According to r²SCAN+rVV10, CuF₅Mg₃Sb (P2₁) has a density ρ of 4.46 g/cm^3, a formation energy with respect to competing phases of 70 meV atom⁻¹, an atomization energy per atom of 4.56 eV atom⁻¹ and a DOS at the Fermi level of 0.04 per eV per atom.

At the r²SCAN+U level, MgNi3Mn2O8 (Imm2) shows a density ρ of 5.09 g/cm^3.

According to DFT (r2SCAN), the titanium iridium nitride Ti₄IrN₃ (P6₃/mmc) has a density ρ of 8.11 g/cm^3, an atomization energy per atom of 6.64 eV atom⁻¹ and a DOS at the Fermi level of 0.40 per eV per atom.

According to DFT (r2SCAN), VCrGe2 (Fm-3m) has a density ρ of 6.73 g/cm^3, a formation energy with respect to competing phases of 158 meV atom⁻¹, an atomization energy per atom of 3.99 eV atom⁻¹ and a DOS at the Fermi level of 0.41 per eV per atom.

At the DFT (r2SCAN) level, Dy2Mn3Co7 (P-6m2) shows a density ρ of 8.61 g/cm^3, a formation energy with respect to competing phases of 46 meV atom⁻¹ and a DOS at the Fermi level of 0.58 per eV per atom.

According to r²SCAN+rVV10, the zinc nickel sulfide Zn₃NiS₅ (P2₁) has a density ρ of 4.20 g/cm^3, a formation energy with respect to competing phases of 79 meV atom⁻¹, an atomization energy per atom of 3.54 eV atom⁻¹ and a DOS at the Fermi level of 0.04 per eV per atom.

According to DFT (r2SCAN), In₂O₅Si (P2₁/c) has a density ρ of 6.05 g/cm^3, a formation energy with respect to competing phases of 62 meV atom⁻¹ and an atomization energy per atom of 5.20 eV atom⁻¹.

Experiment gives AsB (F-43m) a density of 5.22 g/cm³. According to DFT (r2SCAN), c-AsB has a density ρ of 5.20 g/cm^3, a formation energy with respect to competing phases of 19 meV atom⁻¹ and an atomization energy per atom of 4.63 eV atom⁻¹.